Calculated properties

antiferrodistortive SrTiO3, Ag-on-Ti substitution (AgTi), charge -2, spin 1/2, about Ci symmetry, nucleus: Ti with 6 O at 1.80 to 2.02 Å, 3.89 Å from the atom with the most spin, mean of 2 alike / r²SCAN on HSE06 geometries (remark: not checked against measurements; some of the distortion may be the host's own) / ⁴⁷Ti quadrupolar coupling constant -30.4 MHz